Simulation summary

DFT (LDA) run on ordered W0.5Mo0.5S2 in Cm finished: formation energy = -1.15 eV/atom
DFT (LDA) run on Sn3S2Se4 in C2/m, atomically thin sheet, thickness 1 layer finished: formation energy = -0.32 eV/atom
DFT-PBEsol run on ordered AgTa0.5Nb0.5O3 in R-3 finished: formation energy = -1.99 eV/atom
MACE-MPA-0 (machine-learned potential) run on Na4SeO5 in P-1 finished: formation energy = -1.44 eV/atom
DFT-PBEsol run on Sc2HfZrCo4In2 in Amm2 (remark: doubtful: it includes the strain energy of another functional's geometry) finished: formation energy = -0.32 eV/atom
DFT (LDA) run on Sn4S5Se3 in R3m finished: formation energy = -0.45 eV/atom
MACE-MPA-0 (machine-learned potential) run on Sr3CdIrO6 in R-3c finished: formation energy = -2.13 eV/atom
DFT-PBE run on BaCaF2Cl2 in Imma finished: formation energy = -3.21 eV/atom
MACE-MPA-0 (machine-learned potential) run on Pt3Au in Pm-3m finished: formation energy = 0.07 eV/atom
r2SCAN+D4 run on ordered In1.5Al0.5O3 in Cm finished: formation energy = -2.10 eV/atom
DFT-PBEsol run on Sc3In2GaN6 in R3 finished: formation energy = -1.02 eV/atom
AM05 run on La2BiAlO6 in R-3 finished: formation energy = -2.69 eV/atom